DFT results

Q: What does r2SCAN meta-GGA give for LaMgPt<sub>2</sub> (R-3m)?
A: The minimum magnesium–platinum bond distance d<sub>min</sub> is 2.68 Å and the minimum lanthanum–platinum bond distance d<sub>min</sub> is 3.14 Å.

Q: What does r2SCAN meta-GGA give for BaPd<sub>6</sub>In<sub>4</sub> (P-6m2)?
A: The minimum palladium–indium bond distance d<sub>min</sub> is 2.70 Å and the minimum barium–indium bond distance d<sub>min</sub> is 3.43 Å.

Q: What does r2SCAN meta-GGA give for Na<sub>3</sub>PaU<sub>2</sub>S<sub>6</sub> (C2/m)?
A: The minimum protactinium–sulfur bond distance d<sub>min</sub> is 2.77 Å, the minimum uranium–sulfur bond distance d<sub>min</sub> is 2.81 Å and the minimum sodium–sulfur bond distance d<sub>min</sub> is 2.89 Å.

Task: estimate the r2SCAN meta-GGA result for HfNb<sub>2</sub>P (Cmcm).
Answer: minimum niobium–phosphorus bond distance d<sub>min</sub> 2.54 Å and minimum hafnium–phosphorus bond distance d<sub>min</sub> 2.74 Å

Task: estimate the r²SCAN+rVV10 result for the francium gold oxide FrAuO2 (Cmcm).
Answer: minimum gold–oxygen bond distance d<sub>min</sub> 2.01 Å and minimum francium–oxygen bond distance d<sub>min</sub> 3.02 Å

Q: What does r2SCAN meta-GGA give for MnRhPtZn (F-43m)?
A: The minimum manganese–platinum bond distance d<sub>min</sub> is 2.63 Å, the minimum manganese–rhodium bond distance d<sub>min</sub> is 2.63 Å and the minimum rhodium–zinc bond distance d<sub>min</sub> is 2.63 Å.

Task: estimate the r²SCAN+rVV10 result for Sr<sub>4</sub>BiP<sub>2</sub> (I-42d).
Answer: minimum strontium–phosphorus bond distance d<sub>min</sub> 3.05 Å and minimum strontium–bismuth bond distance d<sub>min</sub> 3.27 Å

Task: estimate the r2SCAN meta-GGA result for La<sub>2</sub>Rh<sub>2</sub>Si (C2/c).
Answer: minimum rhodium–silicon bond distance d<sub>min</sub> 2.49 Å and minimum lanthanum–rhodium bond distance d<sub>min</sub> 2.97 Å